Within GGA-PBEsol, Ta9Pd25Si2 in Cm (close pair) (remark: doubtful) is found to have a defect pairing energy (negative when pairing is favourable) of 0.938 eV.

Within HSE, Zn3Cu2Hf3 in P-62m, hexagonal is found to have a density of states within about 0.4 eV of the Fermi energy of 0.623 states/eV per atom.